Computed values

We ran rev-vdW-DF2//r2SCAN+rVV10 on tris(dimethylamino)silane adsorbed on a-SiO2 (4.1 OH/nm²) (lateral cell area: 1.45 nm²) (remark: not checked against measurements; one patch of a glass that a learned potential made; the slab has a lower form) and found that its adsorption energy for molecular (undissociated) adsorption, negative if favorable is -1.20 eV.
We ran HSE06 on r2SCAN geometries on Ge (Fd-3m) with Sn on 1.85% of the Ge sites (8.1×10²⁰ cm⁻³) (periodic array of neutral dopants, at the undoped r2SCAN lattice, no spin-orbit coupling, conduction band edge taken at L) (remark: not checked against measurements) and found that its height of the zone-center valley above the bottom of the conduction band in the pure host is -0.035 eV, its Δ(EΓ − Ec) of the Γ conduction valley on doping is -0.013 eV, its position of the conduction band's Δ minimum (k = 0.81 ΓX) with respect to Ec before doping is 0.318 eV and its energy shift upon doping of the conduction valley at 0.81 of the Γ–X distance, measured from the band edge is -0.024 eV.
When the RhCl3* + H* → RhCl2* + HCl* step on the (111) surface of Rh is calculated with harmonic transition-state theory on r2SCAN+rVV10//rev-vdW-DF2 (remark: the same calculation in rev-vdW-DF2 missed its lab check on barriers; only an estimate, as no saddle converged; the slab's lower magnetic state isn't used), the log10 of the forward rate constant in s⁻¹ at 200 °C, per site at unit coverages is -1.6, the log10 of the forward rate constant in s⁻¹ at 300 °C, per site at unit coverages is 1.1, the log10 of the forward rate constant in s⁻¹ at 400 °C, per site at unit coverages is 3.1 and the 300 °C reverse rate constant per site at unit coverages, log10(k/s⁻¹) is 11.5.
We ran ωB97X-D3(BJ) on gaseous HfCp(NH2)3⁻ (doublet, anion of: triamido(cyclopentadienyl)hafnium) (remark: the ion is at best metastable) and found that its Hirshfeld atomic charge of Hf is 0.38 e, its Hirshfeld charge of the cyclopentadienyl ligand is -0.42 e, its least positive Hirshfeld partial charge on an amido (NH2) ligand is -0.34 e, its most positive Hirshfeld (stockholder) charge on any NH₂ ligand is -0.31 e, its Hirshfeld atomic spin population of hafnium is 0.70 and its Hirshfeld α − β electron population of the cyclopentadienyl ligand is 0.18.
We ran DFT (r2SCAN) on an O atom (bonded to 4 In and 1 Ga at 2.19 to 2.36 Å) in amorphous indium-gallium oxide (1:1 In:Ga) (non-defective cell, melt-quench realization 3) (remark: such values missed their lab check; a learned potential made the glass) and found that its electric quadrupole coupling constant C_Q of the O-17 nucleus is -1.85 MHz and its electric field gradient asymmetry parameter is 0.69.
When the gas-phase ion-pair formation e⁻ + HfF3(OH) → HfF3⁺ + OH⁻ + e⁻ is calculated with B2GP-PLYP-D3(BJ)//ωB97X-D3(BJ) (remark: not checked against measurements), the reaction threshold energy from thermochemistry at 0 K is 12.12 eV.
We ran r2SCAN+rVV10//rev-vdW-DF2 on C2H2* dissociation to 2 CH* on the Si termination of TaSi2(10-12) (remark: not checked against measurements) and found that its reaction energy with each species adsorbed separately is -0.52 eV.
We ran harmonic transition-state theory on optB88-vdW//rev-vdW-DF2 on the reaction Ru(Me-amd)2(CO)2* → Ru(Me-amd)(CO)2* + Me-amd* on Ru/Si-terminated CsCl-type RuSi(110) (Me-amd: N,N'-dimethylacetamidinate) (remark: the same calculation in rev-vdW-DF2 missed its lab check on barriers; DFT didn't follow the whole path) and found that its decadic logarithm of the forward rate coefficient in s⁻¹ at 200 °C is 5.4, its decadic logarithm of the forward rate coefficient in s⁻¹ at 300 °C is 6.2, its decadic logarithm of the forward rate coefficient in s⁻¹ at 400 °C is 6.8, its 300 °C reverse rate constant per site at unit coverages, log10(k/s⁻¹) is -13.4 and its base-10 logarithm of the reactive sticking coefficient at 300 °C is -3.9.
When an adatom of P on free-standing monolayer 2H-WS2 is calculated with hybrid DFT (HSE06) (remark: the same atoms are lower as another defect; such sites, shapes and spins missed their lab check), the h_P above the outer atomic plane (q = 0) is 2.02 Å, the net Bader charge of P in the 0 charge state is 0.28 e, the M_tot (spin only, q = -1) is 0.0 μ_B, the nearest-neighbour P–S distance in charge state -1 is 1.95 Å, the h_P above the outer atomic plane (q = -1) is 1.99 Å and the net Bader charge of P in the -1 charge state is 0.16 e.
When polar orthorhombic HfO2 (space group Pca2₁) (epitaxially strained to the (101) plane of the polar phase at -1% biaxial strain, in its own lowest-energy orientation) is calculated with r2SCAN+rVV10 (remark: not checked against measurements), the theoretical Eg is 4.98 eV.
We ran hybrid DFT (HSE06) on 1T-TiTe2 (space group P-3m1) (r2SCAN structure) (remark: without dispersion, so weakly bound layers or chains may lie too far apart; the lattice has imaginary phonons at 295 K in one or more functionals) and found that its resistivity–mean free path product for transport along a, constant-λ approximation is 35.7 ×10⁻¹⁶ Ω m², its c-axis ρ₀λ figure of merit in the constant-mean-free-path approximation is 281 ×10⁻¹⁶ Ω m² and its ρλ product (constant mean free path, from the direction-averaged conductivity) is 50.3 ×10⁻¹⁶ Ω m².
We ran a collision-limit estimate on r2SCAN-D4//PBE0-D3(BJ) on the gas-phase reaction GaH2F → GaHF + H (remark: not checked against measurements) and found that its upper limit of log10 k∞ (k∞ in s⁻¹) at 200 °C is -18.1, its upper limit of log10 k∞ (k∞ in s⁻¹) at 300 °C is -12.0 and its upper limit of log10 k∞ (k∞ in s⁻¹) at 400 °C is -7.7.
When an O atom (neighbours Ga at 1.85 Å (which has 4 O), Ga at 2.12 Å (4 O), In at 2.17 Å (6 O), In at 2.30 Å (6 O); 2.81 Å from the defect) at an O vacancy holding one H (charge -1; as H on metal; the missing O was bonded to 2 Ga and 1 Zn; nearest metals Zn at 1.5 Å, Ga at 1.7 Å, Ga at 2.1 Å, In at 3.3 Å and In at 3.8 Å) in amorphous InGaZnO4 of low density (5.24 g/cm³) is calculated with LAK on r2SCAN geometries (remark: such values missed their lab check; a learned potential made the glass; metals trap two of the electrons, and in HSE06 such forms are almost never as stable as charge +1), the electric quadrupole coupling constant C_Q of the O-17 nucleus is -1.85 MHz and the electric field gradient asymmetry parameter is 0.44.
We ran r2SCAN+rVV10 on the reaction O-H* + MoCl5 → O-MoCl4* + HCl on TiN(111) + 1 ML O (next-layer N sites) + 1/3 ML H (on O) (lateral cell area: 0.93 nm²) and found that its product-state length of the newly formed Mo–O bond is 2.01 Å.
We ran r2SCAN + transition-state theory on vacant O site in amorphous In–Zn oxide (In:Zn = 1:3) (153-atom cell, configuration 5) (remark: a learned potential made the glass; not checked against measurements) and found that its log10 of the defect diffusion coefficient in cm²/s at 100 °C, with the Fermi level at the CBM and trapping at charge 0 is -15.1, its log10 of the defect diffusion coefficient in cm²/s at 200 °C, with the Fermi level at the CBM and trapping at charge 0 is -12.1, its log10 of the defect diffusion coefficient in cm²/s at 300 °C, with the Fermi level at the CBM and trapping at charge 0 is -10.1 and its log10 of the defect diffusion coefficient in cm²/s at 400 °C, with the Fermi level at the CBM and trapping at charge 0 is -8.7.
When the reaction RuI2(CO)(g) + e⁻ → RuI2⁻(g) + CO(g) is calculated with PBE0-D3(BJ)//ωB97X-D3(BJ) (remark: not checked against measurements), the reaction threshold energy from thermochemistry at 0 K is -1.07 eV.
When B substituting for As in zincblende AlAs is calculated with hybrid DFT (HSE06), the ZPL (e⁻ capture at q = -1) is 1.28 eV, the Franck–Condon shift for electron capture at charge -1 is 0.32 eV, the average vibrational quantum for electron capture by a centre of charge -1 is 45 meV, the lower limit of the Huang-Rhys parameter for electron capture at q = -1 is 7.0, the classical activation energy for non-radiative electron capture by a centre of charge -1 is 0.73 eV and the emission peak energy for radiative electron capture in charge state -1 is 0.96 eV.
We ran a collision-limit estimate on ωB97M(2)//PBE0-D3(BJ) on the gas-phase reaction TeMe(iPr) → TeMe + iPr (remark: not checked against measurements; spin-orbit coupling is treated only roughly) and found that its upper limit of log10 k∞ (k∞ in s⁻¹) at 200 °C is -4.5, its upper limit of log10 k∞ (k∞ in s⁻¹) at 300 °C is -0.4 and its upper limit of log10 k∞ (k∞ in s⁻¹) at 400 °C is 2.4.
When the monoclinic P21/c phase of HfO2 with 6.25 cat.% Si and an uncompensated O-vacancy site fraction of 3.12% (cell and ions relaxed to zero stress, single Hf30Si2O62 SQS cell) is calculated with r2SCAN+rVV10, the average transverse effective charge Z*T of Si is 2.56 e, the average transverse effective charge Z*T of Hf is 5.11 e and the average transverse effective charge Z*T of O is -2.56 e.
We ran B2GP-PLYP-D3(BJ)//ωB97X-D3(BJ) on the gas-phase dissociative electron attachment e⁻ + PFCl → PF + Cl⁻ (remark: not checked against measurements) and found that its reaction threshold energy from thermochemistry at 0 K is -0.09 eV.
We ran PBE0-D3(BJ)//ωB97X-D3(BJ) on the gas-phase dissociative electron attachment e⁻ + B(CH2SiMe3)Cl2 → B(CH2SiMe3)Cl + Cl⁻ (remark: not checked against measurements) and found that its reaction threshold energy from thermochemistry at 0 K is 1.63 eV.
We ran hybrid DFT (HSE06) on an In monovacancy in bixbyite In2O3 (charge 0, spin 1/2, on the In site with 6 O at a mean 2.19 Å, about C2 symmetry, nucleus: O with 1 O at 1.31 Å and 1 In at 2.47 Å, with the most spin, mean of 2 alike) (remark: the sign means little, as η is near 1) and found that its ¹⁷O quadrupole coupling constant is -14.0 MHz and its asymmetry parameter η is 0.96.
When the second transition state in the aqueous cleavage of the Ga-O bond of Ga(OH)2(H2O)-OSi(OH)3 (a cluster model of a silicate of Ga) by HCl (3 further explicit waters, etchant at 1 mol/L, its parts already together, a path on which the metal first binds the new group; at this point: H transfer) is calculated with B3LYP-D4/C-PCM, the Ga(central)–O(leaving) bond length is 1.914 Å and the magnitude of the imaginary wavenumber is 542 cm⁻¹.
We ran r2SCAN+rVV10//rev-vdW-DF2 on the reaction Ru(dmpd)* → Ru* + dmpd* on Ru(10-11) (dmpd: 2,4-dimethylpentadienyl) (remark: the same calculation in rev-vdW-DF2 missed its lab check; no saddle, as the path falls straight to the products) and found that its forward barrier on the proposed reaction coordinate, measured from the adsorbed reactant is 0.47 eV.